Task: estimate the PBEsol result for cubic Ge1 Hf1 Ir1 Li1 (space group F-43m).
Answer: calculated smallest valence-to-conduction band gap at the same k-point 1.580 eV

Task: estimate the PBEsol result for orthorhombic Li1 Na1 Te1 (space group Pnma).
Answer: calculated smallest valence-to-conduction band gap at the same k-point 2.340 eV

Task: estimate the PET-MAD-S 1.6 (machine-learned potential) result for monoclinic As1 Ge5 W3 (space group C2) (cell parameters taken from Ta3Ge5As).
Answer: lowest optical phonon frequency at Γ (imaginary shown as negative) 44.53 cm^-1

Q: What does GW (G0W0 from PBEsol) give for Na3As-type Li3P (external pressure of 9 GPa)?
A: The calculated smallest valence-to-conduction band gap at the same k-point is 2.830 eV.

Q: What does AM05 give for rhombohedral Al1 B1 Ga2 P4 (space group R3m) (biaxial ε_∥ = -1.5%, (11-20) plane)?
A: The calculated smallest valence-to-conduction band gap at the same k-point is 0.841 eV.

Q: What does r2SCAN give for monoclinic Ca1 Cd2 Rb2 Te4 (space group C2/m) (cell parameters taken from Cs2CaCd2Te4)?
A: The static dielectric constant κ is 12.1.

Task: estimate the PBEsol result for ScGaAlN3 (space group Imm2) (+1.5% uniaxial strain along [010]).
Answer: cell parameter a 2.990 Å, lattice constant b 4.407 Å, unit cell dimension c 8.916 Å, D_calc 5.192 g/cm³, average distance from each atom to its closest neighbor 2.063 Å and shortest N nearest-neighbour distance 2.024 Å

Q: What does r2SCAN give for orthorhombic Ba3 S4 Sn1 (space group Pmm2) (external pressure of 6 GPa)?
A: The D_calc is 5.061 g/cm³, the average distance from each atom to its closest neighbor is 2.850 Å, the shortest Sn nearest-neighbour distance is 2.574 Å, the first-shell Sn bond distance (max.) is 2.711 Å and the dilatation ΔV/V is -13.92 %.

Q: What does r2SCAN give for Ba2ZrFeO6 (space group Fm-3m)?
A: The formation energy from the elements is -2.87 eV atom⁻¹.

Task: estimate the PBEsol result for trigonal C1 Ge3 Si2 (space group P3m1) (biaxial ε_∥ = -1%, (10-10) plane).
Answer: cell volume per atom 17.8 Å3/atom

Task: estimate the r2SCAN+D4 result for triclinic Bi1 Br3 Cl3 Li2 Rb1 (space group P1) (remark: doubtful: it includes the strain energy of another functional's geometry).
Answer: formation energy from the elements -1.70 eV atom⁻¹

Task: estimate the HSE06 result for orthorhombic Au1 P1 Zr2 (space group Amm2) (remark: without LO-TO splitting).
Answer: highest phonon wavenumber at q = 0 (without LO–TO splitting) 310 cm^-1

Q: What does r2SCAN+D3(BJ) give for Ba2WO5 (space group Pnma) (+2.4% uniaxial strain along [100])?
A: The average high-frequency dielectric constant is 4.177 and the orientationally averaged refractive index in the long-wavelength limit is 2.044.

Task: estimate the PBEsol result for hexagonal C1 Mo2 Zr1 (space group P63/mmc).
Answer: lowest optical phonon frequency at Γ (imaginary shown as negative) -34.30 cm^-1

Task: estimate the HSE06 result for Li2AgSO4F (space group P-42m).
Answer: highest phonon frequency at q = 0 for the cell used in the calculation 1132 cm^-1

Task: estimate the r2SCAN result for tetragonal Au1 Hf1 Sc2 (space group P4/mmm) (cell parameters taken from Sc2HfCu).
Answer: DOS near E_F (about ±0.2 eV) 0.955 states/eV per atom and avg. Fermi velocity v_F 2.990 10⁵ m/s